amorphous indium zinc oxide with an atomic In:Zn ratio of 1:1, O atom (neighbours Zn at 1.98 Å (which has 4 O), Zn at 2.02 Å (3 O), Zn at 2.02 Å (4 O), In at 2.17 Å (6 O); 2.92 Å from the defect) at an O vacancy (charge +1; the missing O was bonded to 1 In and 2 Zn; nearest metals Zn at 1.7 Å, Zn at 2.0 Å, In at 2.4 Å, In at 3.4 Å and Zn at 3.6 Å) by DFT (r2SCAN) (remark: not checked against measurements; a learned potential made the glass; the structure isn't a minimum in HSE06; it may ionize in a larger cell; this form is never the stable one in HSE06) → one-third of the trace of the ¹⁷O hyperfine tensor -28.0 MHz, principal ¹⁷O HFCC (smallest in magnitude) -22.4 MHz, ¹⁷O hyperfine coupling A_yy (intermediate-magnitude principal value) -22.5 MHz, ¹⁷O hyperfine principal value (largest in magnitude) -39.3 MHz
gaseous 2-C4F8⁺, doublet, cation of: (E)-octafluoro-2-butene by ωB97X-D3(BJ) → zero point energy (ZPE) 1.284 eV
cleavage of adsorbed Zn(C2H5)(hfac) into surface-bound Zn(C2H5) and hexafluoroacetylacetonate fragments on Ru(0001), hfac: hexafluoroacetylacetonate by rev-vdW-DF2 (remark: the saddle has no imaginary mode on a rigid slab) → length of the breaking Zn-O bond in the transition state 2.54 Å, transition-state net Bader charge of the adsorbate -1.09 e, ZPE correction to the forward barrier -0.01 eV
Y adatom on free-standing monolayer 2H-MoTe2 by hybrid DFT (HSE06) (remark: a further charge may be stable; a charge is only barely stable) → highest thermodynamically stable charge state 2 e, minimum stable defect charge q_min -1 e
clean (100) surface of TiN, reaction [C4H9O3P]H* + RuO4 → [C4H9O3P]ORuO2(OH)* at a full inhibitor layer of butylphosphonic acid (bound by BuPO3H2 → PC4H10O3* + ½ H2; 5.6 per nm²), in-plane cell area 1.78 nm² by r²SCAN+rVV10 (remark: an unconfirmed saddle; its electronic state is in doubt) → reacting H···O separation at the transition state 1.09 Å, reacting C···O separation at the transition state 2.25 Å, reacting C···H separation at the transition state 1.49 Å
(42-61) twin interface in MoP (WC type) by DFT (PBEsol) (remark: not checked against measurements) → σ_GB (grain boundary energy) 1.857 J/m2
fourth transition state in the aqueous cleavage of the Si-N bond of Si(NH2)2(OH)-NHSiH3 (a cluster model of silicon nitride) by water (helped by HF), 3 further explicit waters, etchant at 1 mol/L, associative path; at this point: Si-N breaks by ωB97M-V/SMD//B3LYP-D4 → Si-N Wiberg bond order (bond to the leaving group) 0.12, IAO partial charge of the central Si 1.85 e, IAO charge q(N) of the leaving atom -1.01 e
CH3 on amorphous SiO2 with 4.1 OH/nm², adsorbed as the whole molecule, 0.69 per square nanometre by r²SCAN+rVV10 (remark: one small patch, and a learned potential made the glass; the surface is metastable, as it has a lower form) → Bader charge on the adsorbate (net, positive for electron loss) 0.01 e, change in vacuum level on adsorption 0.00 eV, absolute net spin population of the adsorbate from Hirshfeld analysis 0.95 μB
Na interstitial in a-Al2SiO5, in charge state +1, mean value across supercells by DFT (r2SCAN) (remark: not checked against measurements; a learned potential made the glass) → effective migration barrier over 10 Å, measured from the lowest site 1.60 eV
monoclinic HfO2 [P21/c], As atom occupying a Hf lattice site (As_Hf), overall spin moment 1 μB when the defect charge is 0, 0 μB when it is -1 by hybrid DFT (HSE06) (remark: one charge is never the lowest (negative U); the host also self-traps holes; such energies were too low in their lab check) → photon energy of vertical emission on hole capture at charge -1, if radiative 0.89 eV, vertical photoionization energy for hole emission from charge state 0 3.10 eV
acetic acid adsorbed on bare C54-TiSi2(001), adsorbed as the whole molecule, 0.64 per square nanometre by rev-vdW-DF2 (remark: not checked against measurements; the thin slab distorts; the surface is metastable, as it has a lower form) → energy of adsorption, negative when adsorption is favorable -2.07 eV
GaAs(110), with one OH on each top Ga and one H on each top As, etch step *Ga + *OH + HF(g) → *Ga-F + H2O(g) (HF turning OH into H2O), 1.35 nm² slab cell by ωB97M-V//r²SCAN+rVV10 (remark: not checked against measurements; the surface is metastable, as it has a lower form) → intrinsic activation energy (relative to the adsorbed reactant) 0.35 eV, energy of the transition state relative to the isolated reactants -0.45 eV, reverse activation energy from the adsorbed products 0.43 eV, overall barrier including desorption (largest rise from any state to a later one) 0.50 eV